Computed values

* aqueous conversion of [NbOF2(OH)(H2O)2] (octahedral, singlet) to [NbOF2(OH)(H2O)3] (pentagonal bipyramidal, singlet), balanced with H2O(l): ωB97M-V/SMD//B3LYP-D4 with 12 explicit outer waters and a learned potential's vibrations (remark: not checked against measurements; unsure by about 10 kJ/mol) standard Gibbs energy change at 25 °C 30.0 kJ/mol
* gas-phase reaction TeH(NCO) → Te + HNCO: ωB97M(2)//PBE0-D3(BJ) (remark: not checked against measurements; spin-orbit coupling is treated only roughly) reaction enthalpy at 298 K 53.2 kJ/mol